Simulation summary

| Formula | Symmetry | Case | Functional | Remark | Mean electron mass [electron masses] |
|---|---|---|---|---|---|
| WMo3S6Se2 | Cm | under biaxial strain of +3% in the (100) plane | GFN1-xTB (tight binding) | doubtful: it relaxed to a cell whose proportions differ from the given one's by over 8% | 0.82 |